Q: What does LC-ωPBE-D3(BJ)/SMD//B3LYP-D4 give for Si–O bond cleavage in SiF<sub>3</sub>-OSiH<sub>3</sub> (a cluster model of SiO<sub>2</sub>) by HF<sub>2</sub>⁻ in aqueous solution (6 additional explicit H₂O, etchant at 1 mol L⁻¹, associative reaction path) (remark: this method missed its lab check)?
A: The relative Gibbs energy of the pre-reactive complex (25 °C, separated reactants as zero) is 25.4 kJ/mol, the Gibbs free energy of the first transition state (Si-F bond formation and H transfer) relative to the separated reactants at 25 °C is 31.8 kJ/mol, the relative Gibbs energy of intermediate 1 (adduct, 25 °C, separated reactants = 0) is -23.0 kJ/mol, the ΔG(separated reactants → TS2) for Si–F bond formation with transfer of H at 25 °C is -2.8 kJ/mol, the ΔG of the second intermediate vs. separated reactants (adduct, 25 °C) is -33.7 kJ/mol and the G<sub>rel</sub> of the 3rd intermediate (adduct, T = 25 °C, zero at isolated reactants) is -39.0 kJ/mol.

Q: What does r2SCAN meta-GGA give for a regular O atom (as a self-trapping site) near the interface of SiO2 on the polar faces of 4H-SiC (model 3) (a-SiO<sub>2</sub>, 1.0 Å from interface 1 with the Si-terminated (0001) face of 4H-SiC, 2-Si-bonded site) (remark: one site in one model; shallow levels aren't counted)?
A: The stable charge state across the 4H-SiC band gap is 0.00 e.

Task: estimate the B3LYP-D4/C-PCM with no outer waters result for [NbO(C<sub>2</sub>HO<sub>4</sub>)(C<sub>2</sub>O<sub>4</sub>)(H<sub>2</sub>O)<sub>2</sub>]⁰(aq) (distorted pentagonal bipyramidal, singlet, ligand bound by 4 carboxyl O, protonated at carboxyl O; ligand, in any protonation state: oxalate).
Answer: O–H bond length of the H with the most positive partial charge 0.981 Å, ZPE correction 313.2 kJ/mol and niobium coordination number (CN) 7

Q: What does HSE06-D3(BJ)//r2SCAN+rVV10 give for the etch step *Al + *NH2 + HF(g) → *Al-F + NH3(g) (HF turning NH2 into NH3; once the site has reacted with 1 HF) on AlN(10-10) with each surface Al terminated by one F and each surface N by one H (0.93 nm² surface cell) (remark: not checked against measurements; a higher saddle may lie on the way; the saddle covers only a later part of the step)?
A: The activation energy E<sub>a</sub> with respect to the adsorbed reactant state is 0.18 eV, the TS energy relative to isolated reactants is -0.33 eV and the effective barrier (largest energy rise from an earlier to a later state along the pathway, including desorption) is 1.13 eV.

Q: What does transition-state theory on HSE06-D3(BJ)//r2SCAN+rVV10 give for the reaction O-WF5* + AlMe3 → O-WMeF4* + AlMe2F (ligand swap with a co-reactant; following O-H* + WF6 → O-WF5* + HF; the grafted W is bonded to one O of the surface) on α-cristobalite SiO<sub>2</sub>(101) with 4.9 single Si-OH groups per nm² (1.63 nm² surface cell) (remark: not checked against measurements; a higher saddle may lie on the way; a lower path may exist)?
A: The log10 of the number of barrier crossings per second per free site from the gas at 1 Torr, 200 °C is -1.4, the log10 of the number of barrier crossings per second per free site from the gas at 1 Torr, 300 °C is -1.4, the log10 of the number of barrier crossings per second per free site from the gas at 1 Torr, 400 °C is -1.4, the log10 k (s⁻¹) for barrier crossing from the adsorbed state, 100 °C is -1.6, the log10 k (s⁻¹) for barrier crossing from the adsorbed state, 200 °C is 1.1 and the log10 k (s⁻¹) for barrier crossing from the adsorbed state, 300 °C is 2.9.

Task: estimate the r2SCAN with HSE06 band edges + a polaron self-interaction correction result for Er on the Li site in ferroelectric lithium metaniobate (remark: such peaks were too low in GaN).
Answer: PL band maximum ħω_max for radiative capture of a VBM hole in charge state +1 3.74 eV

Q: What does harmonic transition-state theory on optB88-vdW//rev-vdW-DF2 give for the reaction AlH(dmap)* → Al(dmap)* + H* on Al-terminated Ni2Al3(10-11) (dmap: 1-dimethylamino-2-propoxide) (remark: the same calculation in rev-vdW-DF2 missed its lab check on barriers)?
A: The log₁₀ of the forward rate constant k<sub>f</sub> (s⁻¹) at 200 °C is 8.4, the log₁₀ of the forward rate constant k<sub>f</sub> (s⁻¹) at 300 °C is 9.2, the log₁₀ of the forward rate constant k<sub>f</sub> (s⁻¹) at 400 °C is 9.8 and the log10 of the reverse reaction rate per site in s⁻¹ at unit coverages and 300 °C is 8.5.

Q: What does transition-state theory on r2SCAN+rVV10 give for the reaction AsH2C(CH3)3(g) + CH3* → AsHC(CH3)3* + CH4(g) (exchange with a surface group; the molecule's H atom bonds to the surface group's C atom, and the rest of the molecule stays on the surface) at a surface In atom on otherwise clean InP(110) surface (neighbouring P capped by H, 1.47 nm² simulation cell) (remark: not checked against measurements)?
A: The log10 k (s⁻¹) for barrier crossing from the adsorbed state, 400 °C is 4.9, the log10 k (s⁻¹) for barrier crossing from the adsorbed state, 550 °C is 6.2 and the log10 k (s⁻¹) for barrier crossing from the adsorbed state, 700 °C is 7.1.

Task: estimate the r2SCAN meta-GGA result for the C–vacancy complex (C<sub>Al</sub>–V<sub>Al</sub>) in sapphire (aluminum(III) oxide) (ground-state configuration in each charge state) (remark: not checked against measurements).
Answer: minimum principal component of the elastic dipole tensor, charge state -2, Fermi level at the valence band maximum (positive for expansion) 7.7 eV, intermediate principal value of the elastic dipole tensor (positive = expansive) for charge state -2, Fermi level at the VBM 10.3 eV and most positive principal value of the elastic dipole tensor for charge state -2, Fermi level pinned at the VBM (positive for an expansive defect) 10.3 eV

Q: What does r2SCAN+rVV10 with HSE06 band edges + a polaron self-interaction correction give for K on Cd's site in wurtzite CdSe (P63mc) (remark: spin-orbit coupling matters here, and is left out; this method missed its lab check)?
A: The (0/-1) CTL above the VBM is 0.52 eV and the (0/-1) CTL below the CBM is 1.06 eV.

Q: What does r2SCAN+rVV10 give for an O atom (in C2H5O; bonded to C, and to Zr of the surface; accepting an H bond from O) of reacted EtOH (split into C2H5O (on Zr) and H (on O)) on clean (001) face of ZrO<sub>2</sub> in the monoclinic phase (coverage = 0.93/nm2) (remark: the surface is metastable, as it has a lower form; other products may be lower)?
A: The bond distance R(O–C) is 1.42 Å, the adsorbate–surface O–Zr bond length is 1.97 Å, the length of the hydrogen bond accepted from oxygen, measured between H and the acceptor is 1.98 Å and the perpendicular height above the outermost heavy atom of the adsorbate-free substrate is 0.6 Å.

Q: What does HSE06 hybrid DFT give for Si on Hf's site next to interstitial Cu in monoclinic HfO2 (P21/c) (charge +2, spin 1/2, about C1 symmetry, nucleus: Cu with 5 O at 1.91 to 2.24 Å, 1 Si at 2.52 Å and 1 Hf at 2.74 Å, part of the defect and with the most spin) (remark: not checked against measurements)?
A: The ⁶³Cu quadrupole coupling constant C<sub>Q</sub> is 64.6 MHz and the η<sub>EFG</sub> is 0.16.

Q: What does one-shot HSE06 on r2SCAN+rVV10 orbitals and geometries give for an unsupported (0001) slab of corundum-type α-Al<sub>2</sub>O<sub>3</sub> (space group R-3c) containing 7 cation layers (Miller indices for a 4.8 × 4.8 × 13.0 Å cell, 2×2 supercell, unpassivated, 1 Ga_Al per 78 Å² cell, dopants in the central layers) (remark: not checked against measurements)?
A: The solution energy (taking up β-Ga2O3 and giving off corundum) is 0.209 eV per Ga.

Task: estimate the RPBE//r2SCAN+rVV10 result for the reaction NH2* + H2O2 → OOH* + NH3 (surface group's replacement) on β-Si<sub>3</sub>N<sub>4</sub>(0001) terminated with 6.0 NH<sub>2</sub> and 6.0 NH groups per nm² (1.50 nm² supercell) (remark: not checked against measurements).
Answer: reactant adsorption energy (negative if bound) -0.23 eV, E<sub>rxn</sub> (non-interacting reactants to non-interacting products) -0.38 eV, final-state energy with the by-product desorbed, referenced to the isolated reactants (best site found) -0.55 eV, reaction energy ΔE from non-interacting reactants to adsorbed products, desorption not included -0.37 eV and ΔE for desorption of the volatile product -0.01 eV

Task: estimate the RPBE//r2SCAN+rVV10 result for the reaction P(SiH3)3(g) → P(SiH3)2* + SiH3* (dissociative adsorption) at the two atoms of one dimer (bare Si and bare Si) on otherwise passivated Si(001)-(2×1):Cl surface (2.36 nm² supercell) (remark: not checked against measurements).
Answer: reactant adsorption energy (negative if bound) 0.18 eV and ΔE from reactants at infinite separation to product -0.44 eV

Task: estimate the optB86b-vdW on r2SCAN geometries result for vacancy-mediated migration of Sc in cubic OsAl intermetallic (No. 221) (starting from Sc_Os + V_Os, lowest-energy pair with Sc moved to the Al site) (remark: not checked against measurements; the host rearranges differently round the pair and the lone vacancy).
Answer: binding energy of the solute–vacancy pair (positive values mean binding) 0.16 eV

Q: What does RPBE//rev-vdW-DF2 give for CNH<sub>2</sub>(ads) → NH<sub>2</sub>(ads) + C(ads) on mixed-terminated (Si/Ti) Ti<sub>5</sub>Si<sub>3</sub>(0001) (remark: not checked against measurements; the program warned about an electronic state; an adsorbed atom has sunk below the surface)?
A: The surface reaction energy ΔE, each adsorbate in its own cell is -2.84 eV.

Q: What does LAK on r2SCAN geometries give for an O atom (bonded to 1 In and 3 Zn; 3.94 Å from the defect) at interstitial H (charge -1; as H on metal; nearest metals Zn at 1.6 Å, In at 2.0 Å, Zn at 2.4 Å, Zn at 2.6 Å and Zn at 3.2 Å) in a-In–Ga–Zn–O with cation ratio In:Ga:Zn = 5:1:6 (remark: such values missed their lab check; a learned potential made the glass; usually not the lowest form at this charge; includes a lasting rearrangement of the glass)?
A: The ¹⁷O quadrupolar coupling constant C_Q is 2.37 MHz.

Task: estimate the HSE06 on r2SCAN geometries result for an In atom (neighbours O at 2.06, 2.08, 2.12, 2.22, 2.41 and 2.44 Å; nearest metal Zn at 2.99 Å; 5.47 Å from the defect) at an O vacancy holding one H (charge 0; as H on metal; the missing O was bonded to 1 In, 1 Ga and 1 Zn; nearest metals Ga at 1.3 Å, Zn at 2.2 Å, In at 2.3 Å, In at 3.1 Å and Ga at 3.5 Å) in amorphous InGaZnO4 (cooled at 270 K/ps) (remark: not checked against measurements; a learned potential made the glass; it may ionize in a larger cell; this method's Ga and In couplings were 30 to 70% too small in two measured radicals; the isotropic part lacks core polarization; this form is never the stable one in HSE06).
Answer: ¹¹⁵In hyperfine tensor average (A<sub>xx</sub> + A<sub>yy</sub> + A<sub>zz</sub>)/3 53.7 MHz, ¹¹⁵In A-tensor principal value (smallest by absolute value) 53.1 MHz, A<sub>mid</sub>(¹¹⁵In) (hyperfine principal value of intermediate magnitude) 53.3 MHz and ¹¹⁵In hyperfine coupling tensor principal component (largest in magnitude) 54.8 MHz

Q: What does PBEsol on r2SCAN+rVV10 geometries give for a shorted metal-ferroelectric-metal structure of Pca2_1 Hf<sub>0.5</sub>Zr<sub>0.5</sub>O<sub>2</sub>(001) with Mo(110) as top and bottom electrodes (8 cation planes thick, ordered alloy, bcc Mo strained to fit the film, abrupt single-domain model, polarization counted from cubic fluorite, with Zn in place of all the outermost cations and 1 O removed for each outermost cation at its top interface, polarized away from the top interface) (remark: not checked against measurements)?
A: The n-type Schottky barrier shift at the top interface with respect to the stoichiometric case is 0.78 eV.

Task: estimate the optB88-vdW//rev-vdW-DF2 result for the reaction Ru(CH2CHCHCH2)(PhEt)* → Ru(CH2CHCHCH2)* + PhEt* on Ru(0001) precovered with 7.5 O per nm² (1.59 nm² cell, PhEt: ethylbenzene) (remark: the same calculation in rev-vdW-DF2 missed its lab check on clean surfaces' barriers; an adsorbate's ring lies on the surface, and has nearly left its metal; an adsorbed state may be short-lived; the saddle is mainly another motion than the bond's breaking).
Answer: reaction barrier measured from the adsorbed reactant 0.07 eV

Q: What does r2SCAN meta-GGA give for an O atom (bonded to 3 In and 1 Zn; 2.94 Å from the defect) at an O vacancy holding one H (charge +1; as H on metal; the missing O was bonded to 2 In and 2 Zn; nearest metals Zn at 1.9 Å, In at 2.1 Å, In at 2.2 Å, Zn at 2.3 Å and Zn at 3.0 Å) in a-InZnO (In:Zn = 1:1) (remark: not checked against measurements; a learned potential made the glass; without the cell's charged background, about 0.2 eV higher per unit of positive charge; with the core hole its sign may differ)?
A: The initial-state oxygen 1s core-electron binding energy minus its mean value in the film without defects is 0.06 eV and the initial-state oxygen 1s core-electron binding energy minus that of the same atom without the defect is 0.09 eV.

Task: estimate the ωB97M-V/SMD//B3LYP-D4 with no outer waters result for [Zr(C<sub>4</sub>H<sub>5</sub>NO<sub>4</sub>)(OH)<sub>2</sub>(H<sub>2</sub>O)<sub>2</sub>]⁰(aq) (distorted pentagonal bipyramidal, singlet, ligand bound by 1 amine N and 2 carboxyl O; ligand, in any protonation state: L-aspartate).
Answer: largest Wiberg index between zirconium and any aqua ligand 0.32

Q: What does r2SCAN+rVV10 give for a single Al adatom at an Ti-substituted B-type step of Al(111), with every second edge atom replaced by Ti (remark: this method missed its lab check on metal adatoms; the slab's magnetism may be an artefact; the added element's arrangement is assumed)?
A: The adsorption energy of the adatom attached to the step from the lower terrace, free-atom reference (negative = bound) is -3.700 eV.

Q: What does DD-RSH-CAM give for Re on the In site in monoclinic ordered In<sub>0.125</sub>Al<sub>0.875</sub>N (No. 8) (ordered alloy)?
A: The minimum Re–N interatomic distance in charge state +4 is 1.80 Å, the Re dopant offset from the lattice site at q = +4 is 0.04 Å, the minimum Re–N interatomic distance in charge state +3 is 1.84 Å, the Re dopant offset from the lattice site at q = +3 is 0.05 Å, the minimum Re–N interatomic distance in charge state +2 is 1.90 Å and the Re dopant offset from the lattice site at q = +2 is 0.07 Å.

Q: What does TASK on r2SCAN geometries give for 4H-SiC (P63mc) doped with lead to 3.0×10²¹ cm⁻³ (6.25% of the silicon sites) (dopants: neutral and periodic, site: hexagonal, neighbors: 4 C, lattice: undoped r2SCAN, site symmetry: 3m, SOC: off) (remark: not checked against measurements; another form is close in energy, and other methods may prefer it; the valence band edge is ill-defined)?
A: The change in energy with doping of the lowest level arising from valence band edge splitting is -0.378 eV, the spectral weight of the lowest VBM-derived level is 42 %, the doping-induced shift of the second-lowest VBM-derived level is 0.329 eV and the weight of the second-lowest split VBM level in the spectral function is 50 %.

Task: estimate the LDA on r2SCAN+rVV10 geometries result for a tetragonal P4mm BaTiO<sub>3</sub>(001) ferroelectric capacitor with Pt(001) electrodes under short-circuit boundary conditions (17 cation planes, BaO termination, platinum (fcc) strained to fit the film, abrupt single-domain model, strontium replacing every outermost cation at the top interface) (remark: not checked against measurements).
Answer: difference in average electron barrier height of the two interfaces (polarization up minus down) -0.37 eV and energy asymmetry between the polar states, E(P<sub>up</sub>) − E(P<sub>down</sub>) 0.34 J/m^2

Task: estimate the LC-ωPBE-D3(BJ)/SMD//B3LYP-D4 result for Si–O bond cleavage in Si(OH)F<sub>2</sub>-OSiH<sub>3</sub> (a cluster model of SiO<sub>2</sub>) by H<sub>3</sub>PO<sub>4</sub> in aqueous solution (4 additional explicit H₂O, etchant at 1 mol L⁻¹, associative reaction path) (remark: this method missed its lab check; the change with temperature is unreliable).
Answer: log10 of the Eyring rate constant per bond (s⁻¹) at 80 °C and 1 M etchant 3.7 and log10 of the Eyring rate constant per bond (s⁻¹) at 160 °C and 1 M etchant 3.6

Q: What does B3LYP-D4/C-PCM give for the second transition state in the aqueous oxidation of the Si-H bond of Si(SiH3)2(OH)-H (a cluster model of silicon) by peracetic acid with HF (3 further explicit waters, etchant at 1 mol/L, its parts already together, multistep oxidation; at this point: 4 H transfers)?
A: The Si–H_LG distance (LG: leaving group) is 1.482 Å and the imaginary-mode frequency ν<sub>i</sub> (magnitude) is 266 cm⁻¹.

Q: What does transition-state theory with Eckart tunneling on r2SCAN-D4//ωB97X-D3(BJ) give for the gas-phase protolysis TiCl4 + CH3SH → Ti(CH3S)Cl3 + HCl (remark: the same calculation in ωB97M-V missed its lab check on rates)?
A: The base-10 logarithm of the limiting high-pressure rate constant k<sub>∞</sub> in cm³ molecule⁻¹ s⁻¹ at 100 °C is -22.2, the base-10 logarithm of the limiting high-pressure rate constant k<sub>∞</sub> in cm³ molecule⁻¹ s⁻¹ at 200 °C is -20.4, the base-10 logarithm of the limiting high-pressure rate constant k<sub>∞</sub> in cm³ molecule⁻¹ s⁻¹ at 300 °C is -19.2 and the base-10 logarithm of the limiting high-pressure rate constant k<sub>∞</sub> in cm³ molecule⁻¹ s⁻¹ at 400 °C is -18.3.

Q: What does r2SCAN+rVV10 give for a RuAl/Hf<sub>0.5</sub>Zr<sub>0.5</sub>O<sub>2</sub>/RuAl capacitor (polar Pca2_1 (001) film, (110) electrodes, short-circuited) (8 cation planes thick, ordered alloy, CsCl-type RuAl strained to fit the film, abrupt single-domain model, polarization counted from cubic fluorite, with 1/2 O removed for each outermost cation at its top interface, polarized away from the top interface, planes counted from the interface that the polarization points away from) (remark: not checked against measurements)?
A: The average cation Bader charge in cation layer 7 is 2.66 e and the average cation Bader charge in cation layer 8 is 2.34 e.

Q: What does ωB97M-V/SMD//B3LYP-D4 give for transition state 1 of aqueous Ta-O bond cleavage in TaO(OH)<sub>2</sub>-OTaO(OH)<sub>2</sub>, modelling Ta<sub>2</sub>O<sub>5</sub>, by HF<sub>2</sub>⁻ as the attacking anion with NH<sub>4</sub>⁺ as the cation (3 further explicit waters, etchant at 1 mol/L, its parts already together, a path on which the metal first binds the new group; at this point: Ta-F forms and H transfer)?
A: The WBI of the Ta–O bond to the leaving group is 0.77, the charge of the central Ta in Knizia's intrinsic atomic orbital scheme is 1.94 e and the intrinsic atomic orbital (IAO) charge of the departing oxygen is -0.81 e.